{"formula": "monoclinic HfO2", "case": "S_O center, charge +4, on the O site with 3 Hf at 2.04 to 2.14 Å, atom: Hf with 6 O at 2.02 to 2.26 Å and 1 S at 2.51 Å, 2.4 Å from the defect", "xc": "PBEsol ΔSCF on r²SCAN geometries", "remark": "such values missed their lab check, which had only other elements; metastable, as the same atoms form a lower defect; the frozen core may make Hf's shifts 10 to 20% too large", "Hf 4f core-level shift relative to the perfect crystal [eV]": 0.68}
{"formula": "monoclinic HfO2(001) on amorphous SiO2", "case": "Hf atom (bonded to 7 O at 2.04 to 2.48 Å; 4.6 Å from the defect's centre; 1.2 Å into the monoclinic HfO2 from the interface) at interstitial H (charge +1; 0.6 Å into the amorphous SiO2 from the interface) in a stack", "xc": "HSE06 ΔSCF", "remark": "atoms' shifts narrowly missed their lab check; one small model of the interface; the frozen core made Hf's shifts 21% too large in test molecules", "Hf 4f BE shift vs. the mean BE inside defect-free m-HfO2 [eV]": 0.86}
{"formula": "orthorhombic Hf0.5Zr0.5O2(100) slab supported on non-crystalline SiO2", "case": "Hf atom (bonded to 1 N at 2.00 Å and 5 O at 2.00 to 2.31 Å; bonded to the added N; 0.6 Å into the orthorhombic Hf0.5Zr0.5O2 from the interface) at an O vacancy with added N (charge -1; 0.8 Å into the orthorhombic Hf0.5Zr0.5O2 from the interface) in a stack", "xc": "PBEsol ΔSCF on HSE06 geometries", "remark": "atoms' shifts narrowly missed their lab check; one small model of the interface; the alloy is an ordered stand-in; the frozen core made Hf's shifts 21% too large in test molecules", "Hf 4f core-level shift relative to the same atom in the defect-free structure [eV]": -0.89, "initial-state part of the defect-induced Hf 4f BE shift (same atom, with vs. without the defect) [eV]": -0.71, "final-state (screening) contribution to the Hf 4f binding energy shift relative to the same atom in the defect-free structure [eV]": -0.18}
{"formula": "monoclinic Ga2O3", "case": "N_O-Hf_Ga complex, charge 0, on the O site with 4 Ga at 1.87 to 2.07 Å and the Ga site with 6 O at 1.94 to 2.07 Å, atom: Hf with 5 O at 2.01 to 2.19 Å and 1 N at 2.10 Å, part of the defect", "xc": "r²SCAN ΔSCF", "remark": "such values missed their lab check, which had only other elements; the frozen core may make Hf's shifts 10 to 20% too large", "Hf 4f core-level binding energy shift relative to substitutional Hf on the Ga site in charge state +1 [eV]": -0.84, "initial-state term of ΔE_B(Hf 4f) (reference: Hf on the Ga site, defect charge +1) [eV]": -0.76, "final-state contribution to the Hf 4f core-level shift relative to Hf on the Ga site in charge state +1 [eV]": -0.08}